DFT results

wurtzite Al0.75Sc0.25N with Be on 2.08% of the cation sites and O on 2.08% of the anion sites, stress-free, one quasi-random Al35Sc12BeN47O cell; HSE; κ⊥ (static, perpendicular to c, fixed strain) 8.83; ε33^S (static) 11.89
wurtzite GaN with Be on 25% of the cation sites and Hf on 25% of the cation sites, stress-free, one quasi-random Ga24Be12Hf12N48 cell; r2SCAN+rVV10 (remark: not checked against measurements); κ⊥ (static, perpendicular to c, fixed strain) 11.91; ε33^S (static) 18.32
wurtzite AlN doped with 33.3% Y on the cation sites, (0001) film, -3% biaxial strain, one Al32Y16N48 SQS; GGA-PBEsol (remark: not checked against measurements); κ⊥ (static, perpendicular to c, fixed strain) 11.05; ε33^S (static) 12.87
indium-doped wurtzite AlN (16.7% of cation sites) with dopants filling consecutive basal planes in turn, fully relaxed Al40In8N48 supercell; GGA-PBEsol; κ⊥ (static, perpendicular to c, fixed strain) 9.05; ε33^S (static) 10.28
wurtzite AlN with Mg on 16.7% of the cation sites and Ti on 16.7% of the cation sites, (0001) film at -3% biaxial strain, one quasi-random Al32Mg8Ti8N48 cell; GGA-PBEsol (remark: not checked against measurements); κ⊥ (static, perpendicular to c, fixed strain) 9.66; ε33^S (static) 11.39
wurtzite GaN doped with 33.3% In on the cation sites, (0001) film, +3% biaxial strain, one Ga32In16N48 SQS; DFT-LDA (remark: not checked against measurements); κ⊥ (static, perpendicular to c, fixed strain) 12.16; ε33^S (static) 12.88
wurtzite ZnO doped with 25% Ca on the cation sites, (0001) film, -3% biaxial strain, one Zn36Ca12O48 SQS; r2SCAN+rVV10 (remark: not checked against measurements); κ⊥ (static, perpendicular to c, fixed strain) 8.22; ε33^S (static) 9.12
wurtzite AlN with 4.17% Mg and 4.17% Si on the cation sublattice, stress-free, Al44Mg2Si2N48 SQS supercell, one configuration; HSE; κ⊥ (static, perpendicular to c, fixed strain) 7.78; ε33^S (static) 9.19